First-principles data

Crystal & Space group & Theory & E$_{mix}$ (ref. K$_{2}$HgO$_{2}$ and Rb$_{2}$HgO$_{2}$, both I4/mmm) [meV/atom] \\
\hline
Rb$_{3}$KHg$_{2}$O$_{4}$ & Amm2 & GGA-PBEsol & 5.243 \\